1. TiIn (P4/mmm): mBEEF DOS within ~0.2 eV of EF 0.694 states/eV per atom, average electron speed at the Fermi level 4.141 10⁵ m/s
2. ordered PdGe₀.₄Si₀.₆ (P4/mmm): PBEsol DOS within ~0.2 eV of EF 0.433 states/eV per atom
3. MnCoRuSn (Pmmm): HSE06 DOS within ~0.2 eV of EF 0.406 states/eV per atom, spin polarisation in the vicinity of the Fermi level -26.55 %, largest local spin magnetic moment μ_spin 4.199 μB
4. ReRh2 (Cmcm), +1% biaxial strain in the (010) plane: r2SCAN+SOC DOS within ~0.2 eV of EF 0.630 states/eV per atom, energy difference ΔE with respect to the unstrained lattice 5.644 meV/atom, mean in-plane normal stress in the tension-positive convention 6.310 GPa
5. Hf₅Pt₃ (P4̄m2), +3% axial strain in the [001] direction: MS2 DOS within ~0.2 eV of EF 0.733 states/eV per atom
6. TiMoCN (R3̄m): PBEsol DOS within ~0.2 eV of EF 0.476 states/eV per atom, Hill-averaged shear modulus GH 155.9 GPa, Young's modulus E in the Hill approximation 402.4 GPa, elastic constant C11 520.3 GPa, elastic constant C12 172.4 GPa, elastic constant C13 261.8 GPa
7. CdAu₂Al (Cm): vdW-DF3-opt1 DOS within ~0.2 eV of EF 0.259 states/eV per atom, average electron speed at the Fermi level 10.38 10⁵ m/s
8. CrPt (P4/mmm): WC (remark: not the ground state) DOS within ~0.2 eV of EF 1.037 states/eV per atom, average electron speed at the Fermi level 3.718 10⁵ m/s, spin polarisation in the vicinity of the Fermi level 34.13 %, largest local spin magnetic moment μ_spin 0.823 μB [measured: CrPt (CuAuI type, P4/mmm): ordered moment 2.24 μB (for Cr, 300 K, atomically ordered)]